Computed values

Compound  Symmetry  Case  Functional  Result
aluminum nitride AlN  Fm-3m  point defect Mo_Al, 1 in every 27 substituted  DFT (r2SCAN)  substitution energy E_sub 4.3 eV
Mg2PN3  Cmc21  Se substituting for P, 1 in 6  PBEsol+SOC  net μ_spin per cell 0.999 μ_B; maximum local spin moment 0.302 μ_B; maximum on-site orbital magnetic moment (absolute value) 0.003 μ_B